First-principles data

According to r²SCAN+rVV10, the etch step (*Ge)(*GeH)(*Si)Si(OH) + HF(g) + H2O(g) → (*GeH)(*Si)SiF(OH) + *GeH + H2O(g) (HF breaking the Si-Ge back bond, with H2O as the proton's relay) on (100) surface of Si0.5Ge0.5 whose dimers each carry OH on silicon and H on germanium, on alternate sides of the row (central Si, starting bonds to O/Si/Ge/Ge = 1.66/2.36/2.39/2.47 Å, dissociation of the 2.39 Å bond, 1.22 nm² per cell) (remark: one random arrangement of the alloy) has a product Si-F bond length (new bond) of 1.61 Å and a product Ge-H bond length (new bond) of 1.54 Å. At the r²SCAN+rVV10 level, the etch step (*NH)2(*O)SiF + CH3F(g) → (*NH)(*O)SiF2 + *NH(CH3) (CH3F breaking the Si-N back bond; NH in place of two of the site's O neighbours) on hydroxylated (101) surface of α-cristobalite SiO2 with 4.9 single silanol groups nm⁻² (1.63 nm² slab cell) shows a Si-F distance of the newly formed bond in the product of 1.61 Å and a N-C distance of the newly formed bond in the product of 1.47 Å. At the r²SCAN+rVV10 level, the etch step (*Ge)(*Si)(*SiF)SiF + F2(g) → (*Ge)(*SiF)SiF2 + *SiF (F2 breaking the Si-Si back bond; Ge in place of one of the site's Si neighbours) on Si(100)-(2×1), with one F on each dimer atom (1.18 nm² cell) shows a length of the new Si-F bond in the product (shorter of two) of 1.58 Å and a length of the new Si-F bond in the product (longer of two) of 1.63 Å. At the r²SCAN+rVV10 level, the etch step (*N)2(*NH)Si(OH) + HF(g) + NH3(g) → (*N)(*NH)SiF(OH) + *NH + NH3(g) (HF breaking the Si-N back bond (to *N), with NH3 as the proton's relay) on β-Si3N4(0001) slab capped with 6.0 OH/nm² and 6.0 NH/nm² (A_cell = 1.50 nm²) (remark: the surface is metastable, as it has a lower form) shows a product Si-F bond length (new bond) of 1.62 Å and a product N-H bond length (new bond) of 1.02 Å.